DFT results

| formula | theory | d(B–B) at the saddle point for the bond being cleaved [Å] | rigid-slab imaginary frequency at the first-order saddle point, given as a positive number [1/cm] | q_ads(TS), net Bader charge [e] | zero-point energy contribution to the forward activation barrier [eV] |
|---|---|---|---|---|---|
| *BBB → *B2 + *B on Al3Ta(110) (Al-terminated) | rev-vdW-DF2 | 3.14 | 135 | -4.67 | -0.04 |